Calculated properties

Within r2SCAN + SOC, holes in Ca1 H1 Na1 O4 Si1 [P21, monoclinic] (remark: The holes are so heavy that they may hop rather than move in bands, which the calculation assumes) is found to have a S at carrier concentration 1e+18 cm⁻³ and T = 300 K of 759 μV/K, a S at carrier concentration 1e+19 cm⁻³ and T = 300 K of 561 μV/K, a S at carrier concentration 1e+20 cm⁻³ and T = 300 K of 363 μV/K and a S at carrier concentration 1e+21 cm⁻³ and T = 300 K of 172 μV/K. Within HSE06 + SOC, n-type conduction in Pt2 S3 Se1 [C2/m, monoclinic] is found to have a S at carrier concentration 1e+18 cm⁻³ and T = 300 K of -562 μV/K, a S at carrier concentration 1e+19 cm⁻³ and T = 300 K of -365 μV/K, a S at carrier concentration 1e+20 cm⁻³ and T = 300 K of -181 μV/K and a S at carrier concentration 1e+21 cm⁻³ and T = 300 K of -65 μV/K. Within r2SCAN + SOC, n-type conduction in lead sulfide (PbS) [Pnma, orthorhombic] (remark: The undoped crystal's own electrons and holes change the coefficient by 10 μV/K or more up to 10¹⁸ per cm³ at 900 K, and the second set's often at heavier doping and lower temperature too. Those values hang on the gap, and on giving electrons and holes the same relaxation time. r2SCAN usually makes a gap too narrow. HSE06 gives these bands a gap of 1.31 eV) is found to have a S at carrier concentration 1e+18 cm⁻³ and T = 300 K of -434 μV/K, a S at carrier concentration 1e+19 cm⁻³ and T = 300 K of -248 μV/K, a S at carrier concentration 1e+20 cm⁻³ and T = 300 K of -111 μV/K and a S at carrier concentration 1e+21 cm⁻³ and T = 300 K of -59 μV/K. N-type conduction in monoclinic Pt3Si was studied in r2SCAN + SOC (remark: The undoped crystal's own electrons and holes change the coefficient by 10 μV/K or more up to 10²¹ per cm³ at 300 K, up to 10²¹ at 600 K and up to 10²¹ at 900 K, and the second set's often at heavier doping and lower temperature too. Those values, of which some even have their sign reversed, hang on the overlap, and on giving electrons and holes the same relaxation time), where its S at carrier concentration 1e+18 cm⁻³ and T = 300 K equals 7 μV/K, its S at carrier concentration 1e+19 cm⁻³ and T = 300 K equals 7 μV/K, its S at carrier concentration 1e+20 cm⁻³ and T = 300 K equals 4 μV/K and its S at carrier concentration 1e+21 cm⁻³ and T = 300 K equals -19 μV/K.